We ran r²SCAN on CaAg2Ga [R-3m] and found that its resistivity times mean free path, ρλ (in the basal plane) is 11.30 10⁻¹⁶ Ω m² and its resistivity times mean free path, ρλ (along c) is 16.39 10⁻¹⁶ Ω m². When the calcium manganese arsenide CaMnAs [#129] is calculated with BEEF-vdW, the volume is 19.5 Å³ per atom. We ran PBEsol on ordered Mg0.5Hg0.5SnAs1.5P0.5 [#1] (+2.25% (001) biaxial strain, out-of-plane dimension fixed) (remark: without LO-TO splitting) and found that its top optical phonon is 314 cm⁻¹. We ran r²SCAN on Ca3CuAg2 [P4/mmm] and found that its resistivity times mean free path, ρλ (along c) is 9.752 10⁻¹⁶ Ω m². When Sr2YAgS4 [P2/m] is calculated with DD-RSH-CAM, the computed smallest direct gap is 3.105 eV. When Bi2O2Se [#139] (sheared by +4.5% between the [001] and [110] axes) is calculated with PET-MAD-S 1.6 (machine-learned potential) (remark: without LO-TO splitting), the top optical phonon is 429 cm⁻¹. We ran WC on the potassium indium iodide KInI2 [#160] and found that its volume is 41.1 Å³ per atom. We ran PBEsol on KTlSeS [#46] (remark: doubtful) and found that its mean electronic relative permittivity is 6.964 and its long-wavelength refractive index (mean over directions) is 2.639.